Calculated properties

Formula, Symmetry, Case, Method, Result, measured
Sn4C9Si3, P3m1, +2.4% biaxial strain in the (0001) plane, rVV10, lattice constant a 3.063 Å; lattice constant c 27.45 Å; density 4.967 g/cm³; mean distance to the nearest neighbour 1.891 Å; shortest distance from Si to its first shell of neighbours 1.873 Å; longest distance from Si to its first shell of neighbours 1.943 Å, -
Sn2AuNi5, #38, under uniaxial strain of -3% in the [010] direction, PBEsol, lattice constant a 4.348 Å; lattice constant b 5.317 Å; lattice constant c 9.215 Å; density 11.35 g/cm³; mean distance to the nearest neighbour 2.572 Å; shortest distance from Ni to its first shell of neighbours 2.560 Å, -
MnFeCl4, -, sheet, PBEsol, lattice constant a 3.531 Å; lattice constant b 6.175 Å; mean distance to the nearest neighbour 2.452 Å; height between the outermost atoms 2.775 Å, -
SnSi3Ge4, Pmm2, -, PBEsol, lattice constant a 4.016 Å; lattice constant b 8.043 Å; lattice constant c 5.693 Å; density 4.456 g/cm³; mean distance to the nearest neighbour 2.430 Å, -
Mn2Te3O9, #176, -, PBE+U, lattice constant a 8.453 Å; lattice constant c 7.680 Å, -
AlBP2, C2/m, at 4 GPa, rev-vdW-DF2, lattice constant a 10.71 Å; lattice constant b 3.227 Å; lattice constant c 7.136 Å; density 2.940 g/cm³; mean distance to the nearest neighbour 1.983 Å; shortest distance from B to its first shell of neighbours 1.915 Å, -
PdPtSi2, #11, under uniaxial strain of +1.2% in the [001] direction, PBEsol, lattice constant a 5.533 Å; lattice constant b 3.537 Å; lattice constant c 6.039 Å; density 10.05 g/cm³; mean distance to the nearest neighbour 2.426 Å; shortest distance from Pt to its first shell of neighbours 2.431 Å, -
ordered Hf0.5Ti0.5O2, #7, -0.5% equibiaxial strain in (001), PBE, lattice constant a 4.952 Å; lattice constant b 4.960 Å; lattice constant c 5.390 Å; density 7.329 g/cm³; mean distance to the nearest neighbour 1.919 Å; shortest distance from O to its first shell of neighbours 1.842 Å, unstrained Hf0.5Ti0.5O2 (Pbcn): density = 7.21 g/cm³